Computed values

Calculations on the Ru impurity on the (110) surface of W in Im-3m (unreconstructed vicinal (5 4 -1) surface, steps along [1-11], terrace width 11.6 Å, one Ru per 8.2 Å of step length, Ru substituting for a step-edge W atom) with r2SCAN+rVV10 on rescaled PBEsol geometries yield a local magnetic moment on Ru of 0.0 μB.